| Compound | Space group | Method | Remark | Volume [Å³ per atom] |
|---|---|---|---|---|
| Cu3O4Ti | Cm | PBEsol | - | 12 |
| Ir2NbV4Zr | Pm | PET-MAD-S 1.6 (machine-learned potential) | - | 15 |
| Hf2ZrS4Te2 | C2/m | rVV10 | - | 26 |
| BaO | F-43m | PBEsol | - | 26 |
| MoTa3 | Fm-3m | PET-OMAD-S (machine-learned potential) | - | 17 |
| La4Pd3Rh | Cm | r2SCAN | - | 25 |
| ordered InTe0.25S0.75 | Pm | PBEsol | - | 25 |
| Al2CuGaIrNi | I4mm | SevenNet-0 (machine-learned potential) | doubtful: it relaxed to a cell whose proportions differ from the given one's by over 8% | 13 |